At the r²SCAN level, ordered In$_{0.75}$Ga$_{0.25}$P$_{0.25}$As$_{0.75}$ (Cm, No. 8) ((001)-plane biaxial strain: +2%) shows a lattice parameter a of 14.23 Å, a length of lattice vector b of 4.288 Å, a unit cell dimension c of 7.187 Å, a D$_{calc}$ of 5.167 g/cm3, an average distance from each atom to its closest neighbor of 2.537 Å and a shortest P nearest-neighbour distance of 2.406 Å.
At the PET-OMAD-S (machine-learned potential) level, CInMo$_2$ (R3m, No. 160) shows an atomic volume of 14 Å3/atom.
According to DD-r²SCANH, C2H12N12O4 (C2/c) (at 1 GPa) has a calculated band gap of 4.9 eV.
According to r²SCAN, Pd$_2$Ti (I4/mmm, No. 139) (under an applied pressure of 10 GPa) has an atomic volume of 15 Å3/atom.
According to PET-OMat-S (machine-learned potential), Pd$_7$Sb (Fm$\bar{3}$m, No. 225) has an atomic volume of 16 Å3/atom.
At the rSCAN level, AlGaSSeTe (P1, No. 1) shows a m$_h$* (harmonic average over directions) of 0.611 m0.
At the PBEsol level, alpha-Ga$_2$O$_3$ ((10$\bar{1}$0)-plane biaxial strain: +1.2%) shows a calculated band gap of 2.5 eV. Experiment gives unstrained Ga2O3 (α, corundum, R-3c) a band gap of 5.1 eV.
At the r²SCAN level, Si4CSn3 (Cm) (at 1 GPa) shows a lattice parameter a of 12.81 Å, a length of lattice vector b of 3.918 Å, a unit cell dimension c of 6.938 Å, a D$_{calc}$ of 4.640 g/cm3, an average distance from each atom to its closest neighbor of 2.239 Å and a shortest C nearest-neighbour distance of 1.900 Å.
At the PBEsol level, CoGa2 (P4/mmm) shows an atomic volume of 15 Å3/atom.
At the HSE06+D3 level, N (Immm) (at 3 GPa) shows a lattice parameter a of 3.305 Å, a length of lattice vector b of 4.295 Å, a D$_{calc}$ of 1.483 g/cm3, an average distance from each atom to its closest neighbor of 1.101 Å, a shortest N nearest-neighbour distance of 1.101 Å and a largest N–ligand distance in the first coordination shell of 1.101 Å. In experiments on N2 (cubic, Pa-3) at ambient pressure, the density is 1.035 g/cm³ (4.35 K, X-ray).
According to r²SCAN+D3(BJ), ramsdellite O$_2$Ti (Pnma, No. 62) (uniaxial [001] strain of -1.2%) has a strain energy E$_s$ of 0.434 meV atom⁻¹ and a uniaxial normal stress (compression negative) of -1.022 GPa.
At the PBEsol level, BLaPd$_3$ (Pm$\bar{3}$m, No. 221) (remark: doubtful) shows a DOS near E$_F$ (about ±0.2 eV) of 0.861 states/eV per atom.